DFT results

Q: What does PET-OMat-S (machine-learned potential) give for Rh₇Co (Fm3̄m) (remark: not the ground state)?
A: The min. optical phonon freq. at Γ (imag. as negative) is 106.2 1/cm.

Q: What does PET-OMAD-S (machine-learned potential) give for TaVPt8 (Cmmm)?
A: The min. optical phonon freq. at Γ (imag. as negative) is 56.79 1/cm.

Task: estimate the PET-OMat-S (machine-learned potential) result for RuNi₃Cu₃Al (R3m).
Answer: min. optical phonon freq. at Γ (imag. as negative) 95.12 1/cm

Task: estimate the DFT (PBEsol) result for AgSbS (Pnma).
Answer: min. optical phonon freq. at Γ (imag. as negative) 17.35 1/cm

Task: estimate the PET-OMat-S (machine-learned potential) result for Hf₃Co₄Ge₄ (Immm).
Answer: min. optical phonon freq. at Γ (imag. as negative) 83.21 1/cm

Q: What does DFT (PBEsol) give for TiCuAl (Imma)?
A: The min. optical phonon freq. at Γ (imag. as negative) is 109.0 1/cm.

Q: What does PET-OMat-S (machine-learned potential) give for UCoGa₅ (P4/mmm) (uniaxial [001] strain of +3%, laterally clamped)?
A: The min. optical phonon freq. at Γ (imag. as negative) is 97.11 1/cm.

Task: estimate the DFT (PBEsol) result for KAg2AsO4 (I222).
Answer: min. optical phonon freq. at Γ (imag. as negative) 73.53 1/cm